Calculations on orthorhombic W2Mo (space group Cmcm) with BLYP yield a density of states within about 0.2 eV of the Fermi level of 0.536 states/eV per atom.
Calculations on tetragonal dimanganese phosphide (Mn2P) (space group I4/mcm) with MACE-MPA-0 (machine-learned potential) yield a shear modulus (Hill average) of 70.53 GPa, a Young's modulus (Hill average) of 185.4 GPa, an elastic constant C11 of 319.6 GPa, an elastic constant C12 of 146.7 GPa, an elastic constant C13 of 99.10 GPa and an elastic constant C33 of 215.7 GPa.